intermetallic LaCuAl2Ga (I4mm), under biaxial strain of -1.5% in the (001) plane / MACE-MPA-0 (machine-learned potential) / volume 19.2 A^3/atom
L12 titanium trialuminide, ε = +1% along [110], all other strain components zero / revTPSS / theoretical energy gap 0.00 eV; vs experimental value: unstrained TiAl3 (phase not stated): band gap 0 eV (metallic, no gap)
intermetallic NbNi3 (Pm-3m) / DFT-r2SCAN (remark: without LO-TO splitting) / highest phonon wavenumber at q = 0 (without LO–TO splitting) 241 cm-1
TlAgGeSe4 (I-4) / DFT-PBEsol (remark: without LO-TO splitting) / highest phonon wavenumber at q = 0 (without LO–TO splitting) 265 cm-1
Sn2PbSi5 (P-42m) / DFT-r2SCAN / volume 25.8 A^3/atom
intermetallic Rb2Pt (Fm-3m) / DFT (LDA) / enthalpy of formation 0.12 eV atom⁻¹
barium lanthanum iridium germanide (BaLaIr2Ge6) (Amm2) / DFT (LDA) / volume 19.7 A^3/atom
strontium yttrium oxide (Sr3Y2O6) (I4/mmm), lattice parameters set to Sr3Sc2O6 values / DFT-HSE06 / theoretical direct band gap 4.741 eV